First-principles data

| Crystal | Symmetry | Functional | Result |
|---|---|---|---|
| Gd3In5O12 | P31m | r²SCAN | formation enthalpy -2.53 eV/atom |
| ScTi3Sb4 | C2/m | r2SCAN+rVV10 | density 6.18 g/cm3; energy relative to competing phases 22 meV per atom; cohesive energy (E_coh) 4.46 eV/atom; density of states at the Fermi level 0.61 per eV per atom |